Calculations on an In atom (neighbours O at 2.08, 2.10, 2.12, 2.18 and 2.29 Å; nearest metal Ga at 3.12 Å) in amorphous InGaZnO4 (defect-free, quenched sample 1) with LAK ΔSCF on r2SCAN geometries (remark: not checked against measurements; a learned potential made the glass) yield an In 3d binding energy relative to the average for indium in the defect-free film of -0.24 eV. Calculations on a C atom (bonded to 3 H and C; C-C 1.53 Å; one of 2 alike) of intact adsorbed Hf(NEtMe)4 on OH-terminated amorphous SiO₂ (4.1 OH nm⁻²) (coverage 0.69 per nm²) with r2SCAN+rVV10 (remark: one small patch, and a learned potential made the glass; the surface is metastable, as it has a lower form; at best metastable, as a reacted form is lower) yield a C-H bond distance of 1.09 angstrom and a vertical position with respect to the top non-H surface atom prior to adsorption of 2.2 angstrom.